Q: What does rev-vdW-DF2 give for the surface reaction SiBr$_{3}$CH$_{3}$(a) → SiBr$_{2}$CH$_{3}$(a) + Br(a) on the Si termination of HfSi(210) (unit cell axes b < c < a) (remark: the saddle is mainly another motion than the bond's breaking)?
A: The Si-Br separation at the saddle point for the dissociating bond is 2.30 Å, the rigid-slab imaginary frequency at the first-order saddle point, given as a positive number is 13 cm-1, the Q$_{ads}$^TS (Bader, net) is -0.08 e and the ZPE difference between transition state and initial state is -0.01 eV.